DFT results

At the r2SCAN+rVV10 with HSE06 band edges level, P63/mmc Ru(10-10) on Fm-3m GeTe(100) (remark: this method failed a lab check: a barrier's change between two metals on one substrate) shows an electron barrier of 0.39 eV and a hole barrier of -0.10 eV.